[PBEsol] Cd3SSeTe [P3m1]: incompressibility = 69 GPa
[PBEsol] CaZnLaAg [P4mm]: incompressibility = 45 GPa
[Stillinger-Weber (force field)] HgZn4SeTe4 [R3m]: incompressibility = 54 GPa
[GAM] NbOsSb [F-43m]: incompressibility = 175 GPa